First-principles data

Task: estimate the HSE06 on r²SCAN+rVV10 geometries result for wurtzite Ga0.75Sc0.25N alloyed with Al at 33.3% of the cation sites (stress-free, one quasi-random Ga20Al16Sc12N48 cell, lowest unconstrained path found for polarization reversal in 48 formula units) (remark: not checked against measurements).
Answer: barrier height for polarization switching 81.3 meV per formula unit

Q: What does LDA give for wurtzite AlN alloyed with Mg and Ti at 8.33% and 8.33% of the cation sites, respectively ((0001) film at 0% biaxial strain, one quasi-random Al40Mg4Ti4N48 cell, uniform polarization reversal through the layered hexagonal structure) (remark: not checked against measurements)?
A: The barrier height for polarization switching is 284.1 meV per formula unit, the energy of the switched state relative to the initial state, with the dopant sites unchanged is 5.5 meV per formula unit and the half the switched polarization along c is 129.6 μC/cm2.

Q: What does PBEsol give for wurtzite AlN with In on 16.7% of the cation sites (stress-free, one quasi-random Al40In8N48 cell, uniform polarization reversal through the layered hexagonal structure) (remark: not checked against measurements)?
A: The barrier height for polarization switching is 279.3 meV per formula unit, the energy of the switched state relative to the initial state, with the dopant sites unchanged is 0.2 meV per formula unit and the half the switched polarization along c is 129.9 μC/cm2.

Task: estimate the LDA result for wurtzite GaN alloyed with Ca and Ti at 8.33% and 8.33% of the cation sites, respectively (stress-free, one quasi-random Ga40Ca4Ti4N48 cell, uniform polarization reversal through the layered hexagonal structure) (remark: not checked against measurements).
Answer: barrier height for polarization switching 333.7 meV per formula unit, energy of the switched state relative to the initial state, with the dopant sites unchanged 8.4 meV per formula unit and half the switched polarization along c 129.9 μC/cm2